regular Si-O bond near the interface of Al2O3 on Si(001), 0.0 Å into the Si from interface 1, the upper (001) face of Si against Al2O3, total charge 0, reaction: Si-O + H2 → Si-H + H-O by HSE06 (remark: one path at one site in one model; not checked against measurements) => energy of the initial state with respect to the neutral site plus free H$_{2}$ 0.21 eV, E$_{TS}$ relative to neutral site + H$_{2}$(g) 2.58 eV, energy of the final state with respect to the neutral site plus free H$_{2}$ 1.96 eV